{"compound": "Cr2Rh2C", "system": "(10-11) film, about 9 Å thick (on the ordered crystal's own axes), with Mo for the outermost Cr", "method": "r²SCAN-L", "calculated band gap [eV]": 0.0}
{"compound": "MoIr₄Cu₃Al₄(100)", "space_group": "C2", "system": "8.1 Å thick", "method": "DFT-HSE06", "calculated band gap [eV]": 0.0}
{"compound": "ZrTiSn(100)", "space_group": "I4/mmm", "system": "4.0 Å thick", "method": "DFT-HSE06", "remark": "doubtful", "net magnetic moment [μB/atom]": 0.5}
{"compound": "CaIrGa₃", "space_group": "I4mm", "system": "V_{Ga} (q = 0) center (8-fold site), supercell of 25 atoms", "method": "DFT-PBEsol", "mean outward shift of the defect site's first shell of neighbours [Å]": -0.310, "largest shift of a host atom [Å]": 0.915}